formula  symmetry  system  method  ΔE_sub [eV]
Ti-Zn-Sn compound Ti₂Zn₅Sn  Pbam  zirconium-on-titanium substitution (ZrTi), substitution level 1/8  PET-OMat-S (machine-learned potential)  -0.26
sillimanite (Al₂SiO₅)  Pnma  iron-on-aluminum substitution (FeAl) (6-fold site), substitution level 1/8  r2SCAN  4.55
Ge₆Si₅C₃  Cm  boron-on-carbon substitution (BC) (next to 4 Ge), substitution level 1/6  r2SCAN  -1.04
delta-Sb₂Te  -  sulfur-on-tellurium substitution (STe) (3-fold site), substitution level 1/12  rVV10  -0.20